Formula; Space group; System; Theory; Result
tin hafnium selenide SnHfSe3; P-1, triclinic; Bi(Hf) center, 1 in 6; rVV10; substitutional energy 2.53 eV
Ag2CdSiS3Te; Cm, monoclinic; (010) surface, 15.7 Å film; rev-vdW-DF2; ionization potential 5.83 eV
iron aluminum silicide Fe3Al2Si3; P-1, triclinic; -; HSE06 hybrid DFT; formation energy per atom -0.07 eV atom⁻¹
Ir-Rh compound Ir3Rh; C2/m, monoclinic; neutral Ir(Rh) center, 32-atom cell, Ir-rich; PET-OMAD-S (machine-learned potential); formation energy E_f -0.03 eV